DFT results

We ran rev-vdW-DF2 on PdTe4 (space group C2/m) and found that its density ρ is 6.75 g/cm3, its signed distance to the hull of all other phases (positive above) is 139 meV/atom and its total density of states (TDOS) at E_F is 0.62 per eV per atom. We ran DFT (r2SCAN) on MgVO3 (space group Cmcm) and found that its density ρ is 2.96 g/cm3, its signed distance to the hull of all other phases (positive above) is -4 meV/atom and its cohesive energy per atom is 5.79 eV/atom. We ran DFT (r2SCAN) on YGa (space group Pm-3m) and found that its density ρ is 5.81 g/cm3, its signed distance to the hull of all other phases (positive above) is 118 meV/atom, its cohesive energy per atom is 4.13 eV/atom and its total density of states (TDOS) at E_F is 0.38 per eV per atom. When Fe3Ga2AlSi3 (space group Cmcm) (no spin) is calculated with DFT (r2SCAN), the density ρ is 6.15 g/cm3, the cohesive energy per atom is 4.31 eV/atom and the total density of states (TDOS) at E_F is 0.24 per eV per atom. When Pb2Bi2Se5 (space group Pnma) is calculated with r2SCAN+rVV10, the density ρ is 7.67 g/cm3, the signed distance to the hull of all other phases (positive above) is 32 meV/atom and the cohesive energy per atom is 3.27 eV/atom. We ran r2SCAN+rVV10 on Lu3Rh2Cd (space group P4/mmm) and found that its density ρ is 11.61 g/cm3, its cohesive energy per atom is 5.25 eV/atom and its total density of states (TDOS) at E_F is 0.479 per eV per atom. When ZnIn2GeP4 (space group I-42m) is calculated with DFT (r2SCAN), the density ρ is 4.49 g/cm3, the signed distance to the hull of all other phases (positive above) is 30 meV/atom and the cohesive energy per atom is 3.27 eV/atom. We ran DFT-PBEsol on PtSbTe (space group P2_13) and found that its density ρ is 10.54 g/cm3, its signed distance to the hull of all other phases (positive above) is 37 meV/atom and its total density of states (TDOS) at E_F is 0.45 per eV per atom. We ran DFT (r2SCAN) on BaRu2P2 (space group I4/mmm) and found that its density ρ is 6.69 g/cm3, its signed distance to the hull of all other phases (positive above) is -241 meV/atom, its cohesive energy per atom is 5.36 eV/atom and its total density of states (TDOS) at E_F is 0.32 per eV per atom. We ran HSEsol on CuZn15Sn16Sb32 (space group P-4) and found that its density ρ is 5.78 g/cm3 and its signed distance to the hull of all other phases (positive above) is 5 meV/atom. When Mg2HgSe3 (space group Cmc2_1) is calculated with DFT (r2SCAN), the density ρ is 4.94 g/cm3, the signed distance to the hull of all other phases (positive above) is 13 meV/atom and the cohesive energy per atom is 2.97 eV/atom. When Hf3Te2 (space group I4/mmm) is calculated with r2SCAN+rVV10, the density ρ is 10.59 g/cm3, the signed distance to the hull of all other phases (positive above) is -30 meV/atom, the cohesive energy per atom is 5.74 eV/atom and the total density of states (TDOS) at E_F is 0.37 per eV per atom. We ran r2SCAN+D4 on AsSe2 (space group C2) and found that its density ρ is 4.78 g/cm3 and its signed distance to the hull of all other phases (positive above) is 15 meV/atom. We ran DFT (r2SCAN) on DyMo4Tc2Se8 (space group P-1) and found that its density ρ is 7.50 g/cm3, its signed distance to the hull of all other phases (positive above) is 63 meV/atom and its total density of states (TDOS) at E_F is 0.49 per eV per atom. We ran r2SCAN+rVV10 on LiGeSbSe3 (space group P21) and found that its density ρ is 5.20 g/cm3, its signed distance to the hull of all other phases (positive above) is 36 meV/atom and its cohesive energy per atom is 3.30 eV/atom. When HoScRh8B8 (space group P-4m2) is calculated with DFT (r2SCAN), the density ρ is 9.07 g/cm3, the signed distance to the hull of all other phases (positive above) is 38 meV/atom and the total density of states (TDOS) at E_F is 0.47 per eV per atom. We ran DFT (r2SCAN) on Sr2Pt7In12 (space group P-6) and found that its density ρ is 10.64 g/cm3, its signed distance to the hull of all other phases (positive above) is 31 meV/atom, its cohesive energy per atom is 4.11 eV/atom and its total density of states (TDOS) at E_F is 0.32 per eV per atom. When Ag3Sn2Te4 (space group C2/c) is calculated with r2SCAN+rVV10, the density ρ is 7.12 g/cm3, the signed distance to the hull of all other phases (positive above) is 62 meV/atom, the cohesive energy per atom is 3.06 eV/atom and the total density of states (TDOS) at E_F is 0.30 per eV per atom. When CaZnSn (space group P6_3/mmc) is calculated with DFT (r2SCAN), the density ρ is 4.96 g/cm3, the signed distance to the hull of all other phases (positive above) is 24 meV/atom, the cohesive energy per atom is 2.82 eV/atom and the total density of states (TDOS) at E_F is 0.09 per eV per atom. We ran DFT (r2SCAN) on ThRhSn (space group P-62m) and found that its density ρ is 11.12 g/cm3, its signed distance to the hull of all other phases (positive above) is -114 meV/atom, its cohesive energy per atom is 5.83 eV/atom and its total density of states (TDOS) at E_F is 0.22 per eV per atom. When SnGeO4 (space group Cmmm) is calculated with r2SCAN+rVV10, the density ρ is 6.65 g/cm3, the signed distance to the hull of all other phases (positive above) is 50 meV/atom and the cohesive energy per atom is 4.99 eV/atom. We ran DFT (r2SCAN) on Cu32F (space group P-43m) (no spin) and found that its density ρ is 8.91 g/cm3, its cohesive energy per atom is 3.80 eV/atom and its total density of states (TDOS) at E_F is 0.286 per eV per atom. We ran DFT (r2SCAN) on Sc6Co5 (space group I4/mmm) and found that its density ρ is 5.17 g/cm3, its signed distance to the hull of all other phases (positive above) is -12 meV/atom, its cohesive energy per atom is 4.63 eV/atom and its total density of states (TDOS) at E_F is 0.38 per eV per atom. When Cu16Cd7ZnSn8S32 (space group I-42m) is calculated with r2SCANh, the density ρ is 4.75 g/cm3 and the signed distance to the hull of all other phases (positive above) is 1 meV/atom.